When the neutral point defect V_Ir (next to 2 In and 10 Ir) in Ir₇In (No. 225) (simulation box of 32 atoms) is calculated with HISS, the near-Fermi-level density of states (DOS, window half-width ≈ 0.4 eV) is 0.477 states/eV per atom.
When Ti₂Co₂Cu₂GaAl (No. 115) is calculated with DFT-r2SCAN, the near-Fermi-level density of states (DOS, window half-width ≈ 0.4 eV) is 0.736 states/eV per atom.
When Bi substituting for Sn in antiperovskite Yb3SnO (Pm-3m) (1 in 8) is calculated with BEEF-vdW (remark: doubtful), the near-Fermi-level density of states (DOS, window half-width ≈ 0.4 eV) is 0.080 states/eV per atom.
We ran DFT-HSE06 on MgZrPd₂ (No. 123) and found that its near-Fermi-level density of states (DOS, window half-width ≈ 0.4 eV) is 0.528 states/eV per atom.
When the point defect Hf_Ti in NiAs-type TiSe (1 of 18 replaced) is calculated with BEEF-vdW, the near-Fermi-level density of states (DOS, window half-width ≈ 0.4 eV) is 0.709 states/eV per atom.
We ran DFT-PBEsol on the point defect Al_Zn in Mo₃Zn (No. 223) (1 of 8 replaced) and found that its near-Fermi-level density of states (DOS, window half-width ≈ 0.4 eV) is 0.669 states/eV per atom.
When the point defect Sn_Tl (8-fold site) in Pd₃Tl₂S₂ (No. 166) (1 of 8 replaced) is calculated with r²SCAN+rVV10+SOC, the near-Fermi-level density of states (DOS, window half-width ≈ 0.4 eV) is 0.480 states/eV per atom.
We ran r²SCAN+rVV10 on HfNi₂ZnAl₄ (No. 139) and found that its near-Fermi-level density of states (DOS, window half-width ≈ 0.4 eV) is 0.361 states/eV per atom.
We ran DFT-PBEsol on the point defect C_N (next to 3 Mo and 3 W) in TaW₂MoN₄ (No. 187) (1 of 16 replaced) and found that its near-Fermi-level density of states (DOS, window half-width ≈ 0.4 eV) is 0.299 states/eV per atom.
We ran HISS on Y₂PtNiC (No. 123) and found that its near-Fermi-level density of states (DOS, window half-width ≈ 0.4 eV) is 0.351 states/eV per atom.
We ran DFT-PBEsol on the neutral point defect Fe_Ir in Fe₃IrSi₄ (No. 146) (simulation box of 32 atoms) and found that its near-Fermi-level density of states (DOS, window half-width ≈ 0.4 eV) is 0.781 states/eV per atom, its spin polarization P close to the Fermi level is 4.67 %, its total spin moment per cell is 3.276 μ_B and its max. atomic spin moment ms is 0.311 μ_B.
We ran WC on CaF2-type PtAl₂ and found that its near-Fermi-level density of states (DOS, window half-width ≈ 0.4 eV) is 0.395 states/eV per atom.